Task: estimate the r2SCAN with spin–orbit coupling result for trigonal MnMg2YH8 (space group No. 164).
Answer: valence spin splitting 0.00 meV, valence spin splitting coefficient α 0.00 eV Å, conduction spin splitting 0.00 meV and conduction spin splitting coefficient α 0.00 eV Å